When Se incorporated on the Te sublattice in K<sub>2</sub>HgTe<sub>2</sub> (Ibam) (on 1 of 12 sublattice sites) is calculated with HSE, the length of lattice vector a is 7.379 angstrom, the unit-cell edge length b is 14.18 angstrom, the cell length c is 7.422 angstrom, the ⟨d<sub>NN</sub>⟩ (dopant site, 2-fold coordination) is 2.723 angstrom and the volume change per atom is -1.280 %. When HfPtAl (P-62c) is calculated with r²SCAN, the N(E) within ~0.4 eV of E<sub>F</sub> is 0.358 states/eV per atom. We ran r²SCAN on Cd incorporated on the Ag sublattice in CuAl2-type AgIn<sub>2</sub> (on 1 of 8 sublattice sites) and found that its N(E) within ~0.4 eV of E<sub>F</sub> is 0.371 states/eV per atom. We ran HSE on the (100) surface of BaI4 (P-1) (11.5 Å film) (remark: doubtful: it includes the strain energy of another functional's geometry) and found that its surface energy per unit area is 0.11 J/m^2. When Mg2Au3Ag3Hg (Cm) is calculated with r²SCAN, the N(E) within ~0.4 eV of E<sub>F</sub> is 0.266 states/eV per atom. When As incorporated on the Se sublattice (site 2 of 4) in TlSbSe<sub>2</sub> (P1) (on 1 of 24 sublattice sites) is calculated with AK13, the total magnetic moment per cell is 0.998 Bohr magnetons and the maximum atom-resolved spin moment is 0.373 Bohr magnetons. When Ba<sub>2</sub>InSe<sub>4</sub> (P2<sub>1</sub>/m) is calculated with GGA-PBEsol, the N(E) within ~0.4 eV of E<sub>F</sub> is 0.079 states/eV per atom. We ran r2SCAN+D3(BJ) on Bi incorporated on the Te sublattice (site 2 of 2) in TaTe<sub>2</sub>H (R3m) (on 1 of 32 sublattice sites) and found that its substitution energy is 1.82 eV. We ran PET-OMat-S (machine-learned potential) on the (001) surface of CoCr2Se4 (C2/m) (10.9 Å film) (remark: doubtful: the cells may differ in a second way, such as a distortion that only some of them made, so their differences needn't come from the stated change) and found that its surface energy per unit area is 1.04 J/m^2. We ran HSE on a neutral vacant Ti site in TiRh<sub>7</sub> (Fm-3m) (periodic cell with 32 atoms) and found that its N(E) within ~0.4 eV of E<sub>F</sub> is 0.759 states/eV per atom. When N incorporated on the Se sublattice in 2H-niobium(IV) selenide (on 1 of 16 sublattice sites) is calculated with MS0 (remark: doubtful: the cells may differ in a second way, such as a distortion that only some of them made, so their differences needn't come from the stated change), the N(E) within ~0.4 eV of E<sub>F</sub> is 0.641 states/eV per atom. When the (110) face of Cs<sub>2</sub>HgF<sub>6</sub> (Fm-3m) (9.6 Å thick film) is calculated with r²SCAN, the mean nearest-neighbour (NN) spacing is 2.305 angstrom, the film thickness (nucleus to nucleus) is 9.073 angstrom and the minimum interatomic distance is 2.035 angstrom. When the (110) face of Pt<sub>3</sub>Sn<sub>4</sub> (C2/m) (8.0 Å thick film) is calculated with MS-PBEl, the WF is 4.48 eV. We ran GGA-PBEsol on the (100) face of Sr<sub>2</sub>CuCrO<sub>3</sub>S (P4/nmm) (7.7 Å thick film) and found that its VBM depth below vacuum is 2.72 eV. We ran DFT-LDA on a neutral Ga interstitial in Ga8Al3 (C2/m) (44-atom cell, Ga-rich) (remark: doubtful: it includes the strain energy of another functional's geometry) and found that its defect formation enthalpy ΔH<sub>f</sub> is 0.36 eV. We ran TPSS on Mg<sub>3</sub>Rh<sub>3</sub>In (R-3m) and found that its N(E) within ~0.4 eV of E<sub>F</sub> is 0.303 states/eV per atom.